According to r2SCAN meta-GGA, Ga_Si near the SiO₂/Al₀.₂₅Ga₀.₇₅N polar-face interfaces (2.3 Å into amorphous SiO₂ from interface 1 (metal-polar Al₀.₂₅Ga₀.₇₅N(0001)/SiO₂), site bonded to 4 O) (remark: one site in one model; one charge is only metastable; includes a wider rearrangement of the stack; the same calculation in HSE06 missed its lab check) has a transition level above valence band of Al0.25Ga0.75N (0/-1) of -0.21 eV.
According to r2SCAN meta-GGA, Al vacancy close to the Al₀.₂₅Ga₀.₇₅N(0001)/Al₂O₃ interface (4.1 Å into the Al₀.₂₅Ga₀.₇₅N from interface 2 (N-face (0001̄) Al₀.₂₅Ga₀.₇₅N against Al₂O₃), site bonded to 4 N) (remark: one site in one model; the defect moves or rebonds away from this site; the same calculation in HSE06 missed its lab check) has a transition level above valence band of Al0.25Ga0.75N (+3/0) of 0.26 eV.
At the TASK level, a Ga vacancy decorated with H near the interface of a Si₃N₄ overlayer on the polar faces of Al₀.₂₅Ga₀.₇₅N (in Al₀.₂₅Ga₀.₇₅N, 3.2 Å from the metal-polar Al₀.₂₅Ga₀.₇₅N(0001)/Si₃N₄ interface (no. 1)) (remark: one site in one model; the defect moves or rebonds away from this site; includes a wider rearrangement of the stack; the same calculation in HSE06 missed its lab check) shows a transition level above valence band of Al0.25Ga0.75N (+4/0) of 0.00 eV.